Simulation summary

Within r²SCAN, tetragonal Ti$_{2}$SiP$_{3}$ in No. 115 is found to have a volume of 14.3 Å³ per atom. orthorhombic CsNpSbO$_{6}$ in No. 74 was studied in r²SCAN, where its net magnetic moment equals 0.00 μB per atom. Within r²SCAN, monoclinic BaCuB$_{2}$O$_{5}$ in No. 5 is found to have a bulk modulus of 62 GPa. monoclinic PbAlBrCl$_{4}$ in No. 12 was studied in HSE06, where its calculated least direct gap equals 4.83 eV, its calculated band gap with spin-orbit coupling equals 4.09 eV and its calculated least direct gap with spin-orbit coupling equals 4.13 eV. Within r²SCAN, orthorhombic Sc$_{4}$Co$_{3}$Rh in No. 47 is found to have a shear modulus of 66.6 GPa, a Young's modulus of 166 GPa, a Poisson ratio of 0.25, a density of 6.04 g/cm³, a hydrostatic bulk modulus of 110 GPa and a universal anisotropy index of 0.06. Within r²SCAN+rVV10, orthorhombic Ga$_{2}$SnGeS$_{6}$ in No. 43 is found to have an electron mass (along a) of 0.20 m_e, an electron mass (along c) of 7.5 m_e and an electron mass (along b) of 30 m_e. Within r²SCAN+U, rhombohedral LiNpBr$_{6}$ in No. 148 is found to have a volume of 31.6 Å³ per atom. Within r²SCAN+rVV10, monoclinic La$_{6}$Te$_{3}$SeS$_{2}$ in No. 12 is found to have a resistivity times mean free path along worst axis of 122 ×10⁻¹⁶ Ω m². Within r²SCAN, tetragonal Sr$_{2}$MgPt$_{3}$Zn$_{4}$ in No. 115 is found to have an interband ε2 (0.5 eV) of 102, an interband ε2 (0.75 eV) of 58, an interband ε2 (1 eV) of 36, an interband ε2 (1.25 eV) of 25, an interband ε2 (1.5 eV) of 22 and an interband ε2 (2 eV) of 16. orthorhombic Pb$_{2}$NiPaS$_{5}$ in No. 36 was studied in r²SCAN, where its mean Bader basin volume (Pb) equals 24.6 Å³, its mean Bader basin volume (Ni) equals 12.8 Å³, its mean Bader basin volume (Pa) equals 18.8 Å³ and its mean Bader basin volume (S) equals 26.6 Å³. TlInThCl6 in P-31c was studied in HSE06, where its calculated least direct gap equals 4.59 eV, its calculated band gap with spin-orbit coupling equals 4.26 eV and its calculated least direct gap with spin-orbit coupling equals 4.32 eV. tetragonal Ta$_{4}$WRu in No. 123 was studied in r²SCAN, where its formation energy equals -0.26 eV per atom. orthorhombic CrRh$_{4}$Ir in No. 65 was studied in r²SCAN, where its net magnetic moment equals 0.16 μB per atom. Within r²SCAN, tetragonal Sc$_{3}$ZrAg$_{2}$ in No. 123 is found to have a reflectance (450 nm) of 46 %, a reflectance (550 nm) of 48 %, a reflectance (633 nm) of 57 % and a reflectance (650 nm) of 57 %. Within r²SCAN+SOC, triclinic C$_{18}$H$_{16}$FN in No. 2 is found to have a valence spin splitting of 0.00 meV, a valence spin splitting coefficient α of 0.00 eV Å, a conduction spin splitting of 0.00 meV and a conduction spin splitting coefficient α of 0.00 eV Å. Within r²SCAN, trigonal Rb$_{3}$AgNp$_{2}$O$_{9}$ in No. 164 is found to have an electron density of states mass of 31 m_e, an effective density of conduction states at 300 K of 4.4e+21 per cm³, a distance to the next conduction band of 0.00 eV, a hole mass of 4.0 m_e, a hole density of states mass of 6.6 m_e and an effective density of valence states at 300 K of 4.2e+20 per cm³. Within r²SCAN+rVV10, monoclinic RbTl$_{2}$PuCl$_{8}$ in No. 10 is found to have a calculated band gap with spin-orbit coupling of 0.00 eV. Within r²SCAN, monoclinic KInF$_{3}$ in No. 12 is found to have a mean electron effective mass of 0.85 electron masses. Pd6Sn2Si in P-62m was studied in r²SCAN, where its shear modulus equals 49.5 GPa, its Young's modulus equals 134 GPa, its Poisson ratio equals 0.36, its density equals 10.4 g/cm³, its hydrostatic bulk modulus equals 154 GPa and its universal anisotropy index equals 0.77. Within r²SCAN, tetragonal CoMnN$_{2}$ in No. 122 is found to have a reflectance (450 nm) of 51 %, a reflectance (550 nm) of 51 %, a reflectance (633 nm) of 53 % and a reflectance (650 nm) of 54 %. orthorhombic Tl$_{2}$SrInCl$_{5}$ in No. 36 was studied in r²SCAN+rVV10, where its formation energy equals -1.65 eV per atom. Within r²SCAN, rhombohedral Zr$_{2}$Fe$_{3}$Co in No. 166 is found to have a permittivity at 633 nm (ε1) of -0.82 and a permittivity at 633 nm (ε2) of 26. Within r²SCAN shifted to the HSE06 gap, Rb2Zn(SO4)2·6H2O in P21/c is found to have a refractive index at long wavelengths of 1.51, an electronic permittivity of 2.27, a refractive index at 589 nm of 1.51, a birefringence at long wavelengths of 0.010, a birefringence at 589 nm of 0.011 and a Abbe number of 85. Measurements on Rb2Zn(SO4)2·6H2O (P21/c) find a refractive index of 1.4884 (monoclinic, single crystal, at 589 nm, middle principal value). alpha-titanium nitride bromide was studied in r²SCAN+rVV10, where its field gradient Vzz (Ti) equals 5.68 ×10²¹ V/m², its field gradient's asymmetry (Ti) equals 0.59, its quadrupole coupling size (Ti) equals 33.9 MHz, its highest NQR line (Ti) equals 7.00 MHz, its field gradient Vzz (N) equals 0.47 ×10²¹ V/m² and its field gradient's asymmetry (N) equals 0.43. rhombohedral Li$_{2}$Ba$_{2}$PuO$_{6}$ in No. 166 was studied in r²SCAN, where its electron density of states mass equals 23 m_e, its effective density of conduction states at 300 K equals 2.8e+21 per cm³, its distance to the next conduction band of its spin equals 0.00 eV, its hole mass equals 4.0 m_e, its hole density of states mass equals 4.3 m_e and its effective density of valence states at 300 K equals 2.3e+20 per cm³. Within HSE06, RbH2PO4 in I-42d is found to have a calculated band gap of 7.33 eV. Within r²SCAN+SOC, monoclinic C$_{8}$H$_{4}$N$_{4}$S$_{2}$ in No. 14 is found to have a valence spin splitting of 0.00 meV, a valence spin splitting coefficient α of 0.00 eV Å, a conduction spin splitting of 0.00 meV and a conduction spin splitting coefficient α of 0.00 eV Å. orthorhombic Fr$_{2}$GeAs$_{2}$ in No. 72 was studied in r²SCAN+rVV10, where its formation energy equals -0.52 eV per atom. Within r²SCAN+U+rVV10, monoclinic Cu$_{3}$NiCl$_{8}$ in No. 12 is found to have a calculated least direct gap of 0.84 eV. Within r²SCAN+rVV10, Cd2(C4O4)(OH)2 in Pbca is found to have a bulk modulus of 58 GPa. Within r²SCAN, hexagonal Zr$_{2}$NS in No. 194 is found to have a shear modulus of 104 GPa, a Young's modulus of 261 GPa, a Poisson ratio of 0.25, a density of 6.33 g/cm³, a hydrostatic bulk modulus of 177 GPa and a universal anisotropy index of 0.18. BaMg2As2 in Pnma was studied in r²SCAN+rVV10, where its electron mass (along b) equals 0.23 m_e, its electron mass (along a) equals 0.70 m_e and its electron mass (along c) equals 1.6 m_e.